Crystal  Symmetry  System  Functional  Einstein frequency along the stiffest axis (all other atoms fixed) [1/cm]  Einstein wavenumber along the intermediate principal axis (all other atoms fixed) [1/cm]  Einstein wavenumber along the softest principal axis (all other atoms fixed) [1/cm]
β-Si3N4  P63/m  P on Si's site next to interstitial O, charge -1, Cs symmetry, atom: the defect's O, with 1 P, 9 N and 2 Si as neighbours  DFT (r2SCAN)  977  423  300